Simulation summary

According to HSE06 with spin-orbit coupling, MgCd₂WO₆ (space group R3) has an excess of the least direct gap over the band gap by HSE06 with spin-orbit coupling of 0.15 eV and a narrowing of HSE06's band gap by spin-orbit coupling of 0.13 eV.

According to r²SCAN, Rh8P3 (space group Pm-3m) has a density of 9.46 g/cm³, an energy above competing phases of 239 meV/atom, a cohesive energy of 5.33 eV/atom and a states at Fermi level of 0.74 per eV per atom.